LiIn₂BiSe₂ [I4̄m2, No. 119] by DFT-r2SCAN -> bulk modulus K 34 GPa
VHfTaO₆ [P4₂nm, No. 102], (100) surface, 4.7 Å film by DFT-HSE06 -> ionization energy 6.36 eV